DFT results

| Compound | Space group | Theory | Result |
|---|---|---|---|
| Tl₅PaS₅ | C2/m | r²SCAN+rVV10 | effective mass of holes in the b direction 0.76 m_0; effective mass of holes at 3° to the c-axis 1.2 m_0; hole effective mass at 3° from the normal to the bc plane 9.3 m_0 |
| Bi₂MgPdO₆ | P2₁/c | r2SCAN | effective mass of holes at 10° to the c-axis 1.5 m_0; effective mass of holes in the b direction 3.7 m_0; hole effective mass at 10° from the normal to the bc plane 3.9 m_0 |
| Ge₂S₅ | P1̄ | r²SCAN+rVV10 | hole effective mass along a direction 17° from [101] 6.2 m_0; hole effective mass along a direction 11° from [111̄] 21 m_0; hole effective mass along a direction 15° from [11̄0] 36 m_0 |
| Ca₂SeAt₂ | R3̄m | r²SCAN+rVV10 | valence-band hole effective mass within the ab plane 0.69 m_0; c-axis hole mass m_h,c 1.9 m_0 |
| Cu₆Hg₃As₄S₁₂ | R3 | r2SCAN | valence-band hole effective mass within the ab plane 0.65 m_0; c-axis hole mass m_h,c 1.3 m_0 |
| Tl₅LaSe₄ | C2/m | r²SCAN+rVV10 | effective mass of holes in the b direction 0.22 m_0; hole effective mass at 3° from the c* axis 0.28 m_0; hole eff. mass (3° from a) 2.1 m_0 |
| Ag2FeGeSe4 | Pmn21 | r2SCAN | c-axis hole mass m_h,c 1.3 m_0; m_h* (∥ a) 3.8 m_0; effective mass of holes in the b direction 23 m_0 |
| AgFeBr4 | P-42c | r²SCAN+U+rVV10 | valence-band hole effective mass within the ab plane 3.3 m_0; c-axis hole mass m_h,c 4.0 m_0 |
| Pb2Mn3(HPO4)2(PO4)2 | P21/c | r²SCAN+U | effective mass of holes at 5° to the c-axis 14 m_0; hole effective mass at 5° from the normal to the bc plane 42 m_0 |
| C₉H₂₀LiN₃O₂S | P1̄ | r²SCAN+rVV10 | hole effective mass along a direction 4° from [110] 6.6 m_0; hole effective mass along a direction 4° from [11̄0] 20 m_0 |
| CuSc₂InS₄ | Cmcm | r2SCAN | effective mass of holes in the b direction 0.35 m_0; m_h* (∥ a) 0.47 m_0; c-axis hole mass m_h,c 1.2 m_0 |
| Li₂CuNiF₆ | P2₁/c | r²SCAN+U | hole effective mass at 10° from the c* axis 49 m_0 |